{"compound": "rock-salt GaN doped with 8.33 at.% Cr (cation basis)", "system": "fully relaxed Ga44Cr4N48 supercell, one special quasi-random structure", "method": "r2SCAN+rVV10", "remark": "an electronic state is unsure", "effective coordination number around Ga": 6.0, "average bond length of Ga [Å]": 2.104, "effective coordination number around Cr": 6.0, "average bond length of Cr [Å]": 2.101, "effective coordination number around N": 6.0, "average bond length of N [Å]": 2.103}
{"compound": "dissociation of adsorbed Ir(hfac)(CO)2 into adsorbed Ir(hfac)(CO) and adsorbed CO on Ir(211) carrying 4.4 preadsorbed Al atoms per nm²", "system": "1.82 nm² cell, hfac: hexafluoroacetylacetonate", "method": "RPBE//rev-vdW-DF2", "remark": "the clean surface's value is doubtful", "coverage-induced shift of the transition-state energy from its clean-surface value, both relative to the gas phase [eV]": -1.16}
{"compound": "Re", "space_group": "P63/mmc", "system": "free-standing 1.05 nm thick (10-11) film, 10 atomic layers, both faces Re-terminated and cut 0.35 Å above the next layer, 300 K, current along [1-210]", "method": "DFT-r2SCAN", "remark": "not checked against measurements", "ballistic-limit G/W [G₀/nm]": 15.1, "area-specific ballistic conductance G_bal/A [×10¹⁵ S/m²]": 1.11, "ballistic conductance per unit area normalised by its bulk value": 1.00, "σ/σ_bulk in the constant relaxation time approximation with τ = τ_bulk": 0.792}
{"compound": "monoclinic HfO2(001) on amorphous SiO2", "system": "O atom (bonded to 1 Si at 1.61 Å and 2 Hf at 2.20 to 2.21 Å; 2.4 Å from the defect's centre; 0.1 Å into the amorphous SiO2 from the interface) at an O vacancy (charge 0; 0.7 Å into the monoclinic HfO2 from the interface) in a stack", "method": "r2SCAN ΔSCF on HSE06 geometries", "remark": "atoms' shifts narrowly missed their lab check; one small model of the interface", "ΔBE (O 1s, same atom, with defect minus without) [eV]": 0.30}
{"compound": "atomic Al adsorbed on Al-terminated θ-CuAl2(001) precovered with 8.2 F per nm²", "system": "1.83 nm² cell", "method": "RPBE//rev-vdW-DF2", "remark": "the same calculation in rev-vdW-DF2 missed its lab check on clean surfaces; the surface itself rearranges; may include a further rebuilding of the surface; the clean surface's cell may differ in width", "change in adsorption energy relative to the clean surface (positive = weaker binding) [eV]": 0.64}
{"compound": "monoclinic HfO2", "space_group": "P2_1/c, monoclinic", "system": "complex formed by tin on the hafnium site and titanium on the hafnium site, charge -1, spin 1/2, about C1 symmetry, nucleus: Hf with 7 O at 2.05 to 2.25 Å, 3.38 Å from the atom with the most spin", "method": "DFT-HSE06", "atomic spin population (Voronoi partitioning) [electrons]": 0.003, "d contribution to the site's PAW-sphere spin magnetisation [electrons]": 0.002}
{"compound": "aqueous cleavage of the Si-N bond of SiCl(OH)2-NHSiH3 (a cluster model of nitride with leftover Cl) by HF2⁻ with NH4⁺", "system": "associative reaction path, 1 M etchant as a preformed complex, 3 added explicit waters", "method": "r2SCAN-D4/SMD//B3LYP-D4", "remark": "this method missed its lab check", "relative Gibbs energy of the post-reaction complex (25 °C, separated reactants as zero) [kJ/mol]": -51.0}
{"compound": "In-doped rocksalt Zn0.67Mg0.33O with In on 8.33% of cation sites and charge-compensating cation vacancies on 4.17%", "system": "fully relaxed Zn26Mg16In4O48 supercell, one special quasi-random structure", "method": "r2SCAN+rVV10", "effective coordination number around Zn": 5.8, "average bond length of Zn [Å]": 2.125, "effective coordination number around Mg": 5.9, "average bond length of Mg [Å]": 2.109, "effective coordination number around In": 5.9, "average bond length of In [Å]": 2.159}
{"compound": "amorphous oxide of In and Zn in the atomic ratio 1:1", "system": "O atom (bonded to 4 In; 3.09 Å from the defect) at interstitial H (charge -1; as a hydroxyl; nearest metals In at 2.6 Å, In at 2.7 Å, In at 3.2 Å, In at 3.2 Å and In at 3.4 Å)", "method": "DFT-r2SCAN", "remark": "such values missed their lab check; a learned potential made the glass; it may ionize in a larger cell; metals trap two of the electrons, and in HSE06 such forms are almost never as stable as charge +1", "nuclear quadrupole coupling constant C_Q of ¹⁷O [MHz]": 2.51, "η_Q": 0.89}
{"compound": "HfZrO4", "space_group": "Pc, monoclinic", "system": "complex formed by carbon on the oxygen site and tungsten on the hafnium site, polar orthorhombic phase, Hf and Zr in alternate (001) planes, charge -1, spin 1/2, on the O site with 1 Hf and 2 Zr at a mean 2.11 Å, about C1 symmetry, nucleus: W with 1 C at 1.79 Å and 5 O at 2.02 to 2.35 Å, part of the defect and with the most spin", "method": "DFT-HSE06", "remark": "transition-metal guests' couplings missed their lab check; much of the isotropic part may be the PAW potential's error; the PAW potential made test molecules' isotropic parts too large; the orbital term is left out, and may be large; the isotropic part lacks core polarization; in a test radical the isotropic part was over 25% off the all-electron value", "¹⁸³W hyperfine tensor principal value of smallest magnitude [MHz]": -146, "¹⁸³W hyperfine tensor principal value of intermediate magnitude [MHz]": -157, "largest-magnitude principal value of the ¹⁸³W hyperfine tensor [MHz]": -238}
{"compound": "second reaction intermediate of Ge-Si bond breaking in the wet etching of SiGe by aqueous NH2O⁻ (cluster model GeH(OH)2-SiH3)", "system": "3 further explicit waters, etchant at 1 mol/L, associative path; at this point: with the bond broken and a new group on the center", "method": "B3LYP-D4/C-PCM", "length of the Ge–Si bond to the leaving group [Å]": 4.518}
{"compound": "Re3/Al(111)", "system": "lowest total energy among the structures sampled, no cluster-surface reaction", "method": "DFT-PBEsol", "remark": "the same calculation in r2SCAN+rVV10 missed its lab check; rests on an intact structure that is metastable against reacting with the surface", "island binding energy per atom with respect to well-separated adatoms (> 0 if bound) [eV]": 1.18, "adatom detachment energy (one atom, final state an isolated adatom) [eV]": 1.74, "formation energy per atom with respect to bulk metal [eV]": 2.52, "energy released per atom on forming the adsorbed cluster from free gas-phase atoms (positive if exothermic) [eV]": 6.27}
{"compound": "amorphous In-Ga-Zn oxide (In:Ga:Zn = 3:1:1)", "system": "O atom (bonded to 4 In; 3.87 Å from the defect) at an O vacancy (charge +2; the missing O was bonded to 1 In and 2 Ga; nearest metals Ga at 2.1 Å, Ga at 2.2 Å, In at 2.8 Å, In at 3.4 Å and In at 3.5 Å)", "method": "DFT-r2SCAN", "remark": "not checked against measurements; a learned potential made the glass; without the cell's charged background, about 0.2 eV higher per unit of positive charge; with the core hole its sign may differ", "initial-state O 1s core-level shift (CLS) from the mean O binding energy in the defect-free film [eV]": 0.11, "initial-state oxygen 1s core-electron binding energy minus that of the same atom without the defect [eV]": 0.12}
{"compound": "amorphous oxide of In and Zn in the atomic ratio 2:1", "system": "O atom (bonded to 2 In and 1 Zn; 3.17 Å from the defect) at interstitial H (charge -1; as H on metal; nearest metals In at 1.8 Å, In at 1.9 Å, In at 3.0 Å, In at 3.4 Å and Zn at 3.7 Å)", "method": "DFT-r2SCAN", "remark": "such values missed their lab check; a learned potential made the glass; usually not the lowest form at this charge; includes a lasting rearrangement of the glass", "nuclear quadrupole coupling constant C_Q of ¹⁷O [MHz]": 4.66, "η_Q": 0.38}
{"compound": "wurtzite AlN with 25% Be and 25% Si on the cation sublattice", "system": "zero stress, one Al24Be12Si12N48 SQS supercell, coherent switching path through the planar layered-hexagonal structure", "method": "DFT-r2SCAN", "remark": "the same calculation in r2SCAN+rVV10 missed its lab check; real films switch at far lower fields", "intrinsic coercive field for forward switching, from the steepest slope of the energy path [MV/cm]": 41.7, "intrinsic coercive field from max. dE/dP along the path, backward switching [MV/cm]": 41.4}
{"compound": "amorphous In-Ga oxide (In:Ga = 1:5)", "system": "O atom (bonded to 3 Ga; 2.91 Å from the defect) at an O vacancy (charge +2; the missing O was bonded to 1 In and 2 Ga; nearest metals Ga at 2.4 Å, Ga at 2.6 Å, In at 2.6 Å, In at 3.0 Å and Ga at 3.1 Å)", "method": "DFT-r2SCAN", "remark": "such values missed their lab check; a learned potential made the glass; includes a lasting rearrangement of the glass", "nuclear quadrupole coupling constant C_Q of ¹⁷O [MHz]": 6.17, "η_Q": 0.15}
{"compound": "tetragonal (P42/nmc) HfO2 with Sc on 6.25% of the cation sites and Mo on 3.12% of the cation sites", "system": "stress-free, one quasi-random Hf29Sc2MoO64 cell", "method": "DFT-PBEsol", "remark": "the same calculation in r2SCAN+rVV10 missed its lab check", "energy relative to the polar orthorhombic Pca2_1 phase [meV per formula unit]": 56.4}
{"compound": "5-fold site on the ScF3(100) surface", "system": "reaction Sc* + 3 F* + NMe3(g) → Sc vacancy + ScF3(NMe3)(g) at a top Sc atom (originally bonded to 5 F), in-plane supercell area: 1.62 nm2", "method": "ωB97M-V//r2SCAN+rVV10", "remark": "not checked against measurements; includes a rearrangement of the surface; the vacancy's form may be peculiar to r2SCAN+rVV10", "total reaction energy per atom removed [eV]": 3.76}
{"compound": "interstitial H near SiO2 on polar GaN faces", "system": "1.5 Å into the amorphous SiO2 from interface 1, the Ga face, (0001), of GaN against SiO2, bonded to 1 O at charge +1, bonded to 1 Ga at charge -1, Fermi level at the VBM of GaN, against H2 molecules", "method": "DFT-r2SCAN", "remark": "one site in one model; the H stays a proton, with its electrons on the stack's own atoms; not checked against measurements", "E_f (q = 0) [eV]": 0.27}
{"compound": "Si27C18O45H54 model of porous organosilicate glass (SiCOH) with two methyls for every three silicon atoms", "system": "reaction Si-CH3 + CH3OH → Si-OCH3 + CH4 of one molecule with one Si-CH3 bond, min. found across such bonds", "method": "r2SCAN+rVV10", "remark": "this method missed its lab check on reaction energies; the glass is a bond-switching model", "overall reaction energy from the separated molecule and glass to the reacted glass and gaseous by-product (negative if exothermic) [eV]": -1.30}
{"compound": "amorphous Ga-Zn oxide (Ga:Zn = 5:1)", "system": "O atom (bonded to 3 Ga; 3.78 Å from the defect) at an O vacancy (charge +2; the missing O was bonded to 3 Ga; nearest metals Ga at 2.3 Å, Ga at 2.3 Å, Ga at 2.9 Å, Ga at 3.0 Å and Zn at 3.3 Å)", "method": "HSE06 on r2SCAN geometries", "remark": "such values missed their lab check; a learned potential made the glass; includes a lasting rearrangement of the glass", "nuclear quadrupole coupling constant C_Q of ¹⁷O [MHz]": 5.65}
{"compound": "the aqueous oxidation of the Ge-Ge bond of Ge(GeH3)(SiH3)(OH)-GeH3 (a cluster model of SiGe) by peracetic acid", "system": "3 further explicit waters, etchant at 1 mol/L, one-step oxidation", "method": "r2SCAN-D4/SMD//B3LYP-D4", "remark": "this method missed its lab check; another saddle is lower in this method; ωB97M-V's barriers for Ge and SiGe are far above those from measured etch rates", "log₁₀(k_TST/s⁻¹) per bond (25 °C, [etchant] = 1 M)": -1.1}
{"compound": "amorphous In-Ga-Zn-O (In:Ga:Zn = 1:4:1)", "system": "O atom (bonded to 2 Ga; 3.58 Å from the defect) at interstitial H (charge +1; as a hydroxyl; nearest metals Ga at 2.4 Å, In at 2.7 Å, Ga at 3.0 Å, Zn at 3.1 Å and Ga at 3.4 Å)", "method": "LAK on r2SCAN geometries", "remark": "such values missed their lab check; a learned potential made the glass", "nuclear quadrupole coupling constant C_Q of ¹⁷O [MHz]": -4.73}
{"compound": "the gas-phase ligand exchange MoO2I2 + Al(C2H5)3 → MoO2(C2H5)I + Al(C2H5)2I", "method": "PW6B95-D3(BJ)//ωB97X-D3(BJ)", "remark": "not checked against measurements", "enthalpy of reaction at 298 K [kJ/mol]": -48.9}